Simulation summary

We ran optB88-vdW//rev-vdW-DF2 on *CH$_2$CC → *CHCC + *H on Al$_3$Ta(110) (Al-terminated) (remark: not checked against measurements) and found that its reaction energy (each species adsorbed separately) is -0.13 eV.

When an inhibitor layer of hexamethyldisilazane (bound by SiMe3(NHSiMe3) + H* → SiC3H9* + SiC3H11N) on amorphous HfO2 with 6.7 OH per nm² (1.19 nm² cell, 0.8 molecules per nm²) is calculated with r²SCAN+rVV10 (remark: one patch of a glass that a learned potential made; this layer may not form), the fraction of the surface covered by the molecules' van der Waals spheres is 0.25, the diameter of the widest opening is 9.0 Å and the mean height of the molecules' top atoms above the surface is 4.0 Å.

We ran DFT (r2SCAN) on an O atom (bonded to 1 In and 3 Zn; 3.85 Å from the defect) at interstitial H (charge +1; as a hydroxyl; nearest metals Ga at 2.4 Å, Ga at 2.5 Å, In at 2.7 Å, Ga at 2.8 Å and In at 3.5 Å) in underdense amorphous InGaZnO$_4$ of density 5.53 g/cm³ (remark: not checked against measurements; a learned potential made the glass; without the cell's charged background, about 0.2 eV higher per unit of positive charge; with the core hole its sign may differ) and found that its initial-state O 1s binding-energy shift (relative to its element's mean in the defect-free film) is 0.12 eV and its initial-state O 1s binding-energy shift (relative to the same atom without the defect) is 0.04 eV.

We ran B3LYP-D4/C-PCM with no outer waters on the water-solvated [HfF$_4$(H$_2$O)$_2$] complex (oct., spin mult. 1) and found that its O-H bond length of the most positive H is 0.972 Å, its zero-point energy is 141.7 kJ/mol and its coordination number of Hf is 6.